Simulation summary

formula; case; theory; remark; result
Si-terminated fluorite CoSi2(111) with one adsorbed S atom per cell; cut with its top layer 0.77 Å above the next (Co) layer, 147 Å² surface cell; PBEsol + Boltzmann transport; the same calculation in r2SCAN missed its lab check on pure metals; "fraction of drift momentum lost in surface scattering, 1 - p (0 if specular) 0.582; surface-scattering contribution to the resistivity–thickness product per surface, thick-film limit 10.82 μΩ cm nm; diffuse electron scattering cross section per defect 36.4 Å²; Δ(ρt) relative to the clean surface, per defect per nm² 6.77 μΩ cm nm"
D022 Al3Ta(112) with a flat, clean surface; p(1×1) cell; PBEsol with spin–orbit coupling + Boltzmann transport; the same calculation in r2SCAN missed its lab check on pure metals; "fraction of drift momentum lost in surface scattering, 1 - p (0 if specular) 0.629; ⟨Δρ·d⟩ per surface, average over current directions, thick film 87.12 μΩ cm nm; (ρ_film − ρ_0)·t/2 for a thick film with two identical surfaces, j ∥ [11-1] 128.24 μΩ cm nm; (ρ_film − ρ_0)·t/2 for a thick film with two identical surfaces, j ∥ [1-10] 45.97 μΩ cm nm; non-specularity 1 − p of electron scattering, unrelaxed geometry (0 if specular) 0.641; dρ/d(1/t) per surface in the thick-film limit for specularity parameter p = 0 138.44 μΩ cm nm"
N-adsorbed hcp Ru(10-11) surface with one N adatom per surface cell; termination with d₁₂ = 0.34 Å as cut, surface area per cell 105 Å²; PBEsol + Boltzmann transport; the same calculation in r2SCAN missed its lab check; "fraction of drift momentum lost in surface scattering, 1 - p (0 if specular) 0.676; ⟨Δρ·d⟩ per surface, average over current directions, thick film 6.12 μΩ cm nm; (ρ_film − ρ_0)·t/2 for a thick film with two identical surfaces, j ∥ [1-210] 5.65 μΩ cm nm; (ρ_film − ρ_0)·t/2 for a thick film with two identical surfaces, j ∥ [10-1-2] 6.59 μΩ cm nm; diffuse electron scattering cross section per defect 16.5 Å²; Δ(ρt) relative to the clean surface, per defect per nm² 1.50 μΩ cm nm"
Al-terminated θ-CuAl2(110) with 4.3 O atoms per nm², deposited at random and annealed; mean of 2 samples, cut with its top layer 1.35 Å above the next (Al) layer, termination variant 1, 163 Å² surface cell; r2SCAN + Boltzmann transport; this method missed its lab check on pure metals; "fraction of drift momentum lost in surface scattering, 1 - p (0 if specular) 0.863; ⟨Δρ·d⟩ per surface, average over current directions, thick film 11.30 μΩ cm nm; (ρ_film − ρ_0)·t/2 for a thick film with two identical surfaces, j ∥ [001] 10.37 μΩ cm nm; (ρ_film − ρ_0)·t/2 for a thick film with two identical surfaces, j ∥ [1-10] 12.23 μΩ cm nm"